Computed values

* TiRh2Ni (P4/mmm), Cu substituting for Ni, 1 in 8: PBEsol density of states within about 0.4 eV of the Fermi level 0.875 states/eV per atom
* Pd5NiGeSi2 (Amm2), (010) surface, 11.3 Å film: HSE06 (remark: doubtful: it includes the strain energy of another functional's geometry) surface energy 1.47 J/m²
* Ti10VSb5 (C2), neutral Ti vacancy (6-fold site), 32-atom cell: r2SCAN mean outward shift of the defect site's first shell of neighbours -0.119 Å, largest shift of a host atom 0.197 Å
* vanadium monoboride (Pnma, No. 62): LDA density of states within about 0.2 eV of the Fermi level 0.284 states/eV per atom